DFT results

Task: estimate the r2SCAN + spin-orbit coupling result for rubidium hexafluorobromate(V) (R-3).
Answer: spin-splitting energy ΔE (VB) 0.00 meV, VB spin-splitting coefficient α 0.00 eV Å, spin splitting ΔCB 0.00 meV and SOC-induced spin-splitting parameter α (conduction band) 0.00 eV Å